DFT results

formula  case  theory  remark  result
Hf0.5Zr0.5O2 (polar orthorhombic, No. 29) doped with Mg and W on 3.12% and 3.12% of the cation sites respectively  zero external stress, random alloy modelled by one Hf15Zr15MgWO64 SQS  r2SCAN+rVV10  -  average effective coordination number of Mg 6.3; mean bond distance of Mg to its bonded neighbours 2.160 Å; average effective coordination number of Hf 6.7; mean bond distance of Hf to its bonded neighbours 2.129 Å; average effective coordination number of Zr 6.7; mean bond distance of Zr to its bonded neighbours 2.141 Å
hexafluoroacetylacetone (enol) adsorbed on bare Si(100), with buckled dimers (p(2×2))  molecular adsorption, coverage 0.85 nm⁻²  r2SCAN+rVV10  -  deformation energy of the substrate 0.38 eV; molecular deformation energy on adsorption 3.67 eV; E_int between the deformed adsorbate and surface -7.15 eV; nonlocal correlation contribution to the adsorption energy (dispersion) -0.44 eV
beta-Si3N4  point defect Au_{Si}  r²SCAN  -  Q_Bader(Au), q = -2 0.55 e; Q_Bader(Au), q = -3 0.18 e
unimolecular decomposition of NbFCl3(g) to NbCl3(g) and F(g)  -  CCSD(T)//ωB97X-D3(BJ)  not checked against measurements  BDE(0 K) 5.57 eV
dissociation of adsorbed AlH2Cl into adsorbed AlHCl and H on the Al/Co-terminated CoAl(110) surface  -  harmonic transition-state theory on optB88-vdW//rev-vdW-DF2  the same calculation in rev-vdW-DF2 missed its lab check on barriers  log10 k_fwd (s⁻¹) at 200 °C 13.0; log10 k_fwd (s⁻¹) at 300 °C 13.1; log10 k_fwd (s⁻¹) at 400 °C 13.1; log10(k_rev/s⁻¹) at 300 °C, per site at unit coverages 11.6; log10 of the reactive sticking probability at 300 °C 0.0
As in place of one Al atom 2.3 Å below the Al-terminated θ-CuAl2(001) surface  -  r2SCAN+rVV10 on rescaled rev-vdW-DF2 geometries  the same calculation in rev-vdW-DF2 missed its lab check on pure metals; metastable, as the impurity lies lower away from the site  E_form(As_Al) with respect to AsH3(g) − 3/2 H2(g) and solid Al 0.14 eV; impurity segregation energy, E(this site) − E(same site type 4.7 Å deep) 0.10 eV
perovskite cell of 8 BaTiO3 units with 6 of its titanium atoms replaced by zirconium  one quasi-random cell, stress-free, space group Cmc21, pseudocubic axes a ≤ b ≤ c  DFT-LDA  the same calculation in PBEsol on the r2SCAN+rVV10 structure missed its lab check  ε∞ along a 5.21; ε∞ along b 5.21; high-frequency relative permittivity parallel to the c axis 5.04
baddeleyite-type HfO2  point defect Vac_{Hf}, M_tot = 1 μ_B at q = +1, M_tot = 0 μ_B at q = 0  DD-r2SCAN + one-dimensional multiphonon theory with HSE06 coupling  the same atoms are lower as another defect; the carrier changes its orbital on the way; the host also self-traps holes; from an extrapolated curve; such values missed their lab check badly, and real capture can be far faster  direct nonradiative multiphonon hole capture cross section at T = 300 K, initial charge state 0 7.1e-15 cm²